Simulation summary

1. gas-phase dissociative electron attachment e⁻ + TeH(NEtMe) → Te(NEtMe)⁻ + H: B2GP-PLYP-D3(BJ)//ωB97X-D3(BJ) (remark: not checked against measurements) 0 K thermochemical limit for the reaction 0.83 eV
2. gas-phase abstraction Ir(EtCp)(cod) + OH → Ir(cyclo[CH2CH2CHCHCH2CHCHCH])(EtCp) + H2O, cod: 1,5-cyclooctadiene: transition-state theory with Eckart tunneling on PBE0-D3(BJ)//ωB97X-D3(BJ) (remark: not checked against measurements; overstated, as the saddle lies below the reactants) log10(k∞/cm³ molecule⁻¹ s⁻¹) at 100 °C -9.7, log10(k∞/cm³ molecule⁻¹ s⁻¹) at 200 °C -10.3, log10(k∞/cm³ molecule⁻¹ s⁻¹) at 300 °C -10.7, log10(k∞/cm³ molecule⁻¹ s⁻¹) at 400 °C -11.1